{"compound": "InAl3Sb4", "space_group": "P-43m", "system": "O on Sb's site, in the growth that favours it most", "method": "r2SCAN+rVV10 with HSE06 band edges", "defect formation energy of the +1 charge state for EF at the valence band edge [eV]": 2.97, "defect formation energy of the 0 charge state for EF at the valence band edge [eV]": 3.57, "defect formation energy of the -1 charge state for EF at the valence band edge [eV]": 3.76, "defect formation energy of the -2 charge state for EF at the valence band edge [eV]": 5.51, "defect formation energy of the -3 charge state for EF at the valence band edge [eV]": 7.31}
{"compound": "Ru2Ge3", "space_group": "Pbcn, #60", "system": "N substitutional on Ge (NGe), defect on 8d at 0.07, 0.22, 0.96, under the growth conditions where it forms most easily", "method": "r2SCAN with HSE06 band edges", "defect formation energy of the +1 charge state for EF at the valence band edge [eV]": 3.59, "defect formation energy of the -1 charge state for EF at the valence band edge [eV]": 4.45}